DFT results

Compound  Space group  System  Method  Remark  Result
Mg substituting for one Ni atom at a depth of 0.1 Å in Ni/Si-terminated NiSi(010)  -  axes chosen so that b < a < c  rev-vdW-DF2  this method missed its lab check on pure metals; metastable, as a structure with a displaced host atom lies lower  substitution energy of Mg for Ni relative to solid Mg and ferromagnetic bulk Ni 0.04 eV; energy change on moving the impurity to this site from an equivalent site 5.0 Å below the surface -2.43 eV
the reaction NH3* → NH2* + H* on Si-terminated TaSi2(10-12) precovered with 7.9 N per nm²  -  1.53 nm² cell  rev-vdW-DF2  this method missed its lab check on clean surfaces' barriers; the surface itself rearranges; the barrier may be too high, as the path starts above the reactants' lowest state; the layer rearranges into a higher form than its reference, and a lower one may exist; the search may have missed a lower arrangement of the layer; may include a further rebuilding of the surface  reaction barrier measured from the adsorbed reactant 1.34 eV; activation energy of the reverse reaction from the separately adsorbed products 2.36 eV
the reaction SiH2I2* → SiHI2* + H* on Ni-terminated δ-Ni2Si(100) (axes b < a < c) precovered with 2.9 PF3 per nm²  -  1.05 nm² cell  r2SCAN+rVV10//rev-vdW-DF2  the same calculation in rev-vdW-DF2 missed its lab check on clean surfaces' barriers; the layer rearranges into a higher form than its reference, and a lower one may exist; a pose with a barely broken bond is lower; an adsorbate has partly split; an adsorbed state may be short-lived; it may split as it lands  reaction barrier measured from the adsorbed reactant 0.03 eV
zinc-blende CdTe  F-43m  La on Cd's site  r2SCAN+rVV10 with HSE06 band edges + a hydrogenic model with r2SCAN's band mass  spin-orbit coupling matters here, and is left out; less sure for a partly filled d or f shell; this method missed its lab check  E(0/+1) - E_VBM 1.56 eV; E_CBM - E(0/+1) 0.01 eV